DFT results

According to PBEsol, Pd10Pt12Cu5 [F-43m] has a net magnetic moment of 0.00 μB/atom.

At the r2SCAN+rVV10 level, HfBe2 [P63/mmc] shows an energy above competing phases of 0 meV/atom and a states at Fermi level of 0.22 per eV per atom.

According to r2SCAN+rVV10, Ca2NiN2 [I4/mmm] has a calculated least direct gap of 1.04 eV.

At the r2SCAN+rVV10 level, dimagnesium nickel tetrahydride [I-42m] shows a formation energy of -0.26 eV/atom.

At the r2SCAN's bands fitted to HSE06's (with spin-orbit coupling) level, tetragonal silver monoiodide shows a band gap of the bands used, in HSE06 with spin-orbit coupling of 1.94 eV.

According to HSE06, HgZn2(PO4)2 [P-1] has a calculated band gap of 4.72 eV.

At the HSE06 level, Tl2HgS2 [Pbca] shows a calculated band gap of 1.73 eV.

According to r2SCAN+D4, CNBr [Pmmn] has a density of 2.66 g/cm³ and an energy above competing phases of 525 meV/atom. As measured, it has a density of 2.01 g/cm³ (291 K).

According to r2SCAN, pyrochlore scandium digermanate has a density of 5.20 g/cm³, an energy above competing phases of -8 meV/atom and a cohesive energy of 6.02 eV/atom.

According to r2SCAN, CaBeF4 [I41/a] has a bulk modulus of 95 GPa.

At the r2SCAN level, Sc4S5 [I4/m] shows a width of the clear window above the lowest plasmon of 0.00 eV, a width of the hyperbolic range of photon energy of 0.00 eV, a chroma C* of 23, a lightness L* of 38, a redness a* of 2 and a yellowness b* of -23.

At the r2SCAN+rVV10 level, thallium antimony disulfide [Cm] shows a density-of-states mass of the electrons of 0.38 mₑ, an electron mass in the lightest direction of 0.17 mₑ, an electron mass in the heaviest direction of 0.23 mₑ, an electrons' distance to the next band at their edge of 1.29 eV, a density-of-states mass of the holes of 0.20 mₑ and a hole mass in the lightest direction of 0.18 mₑ.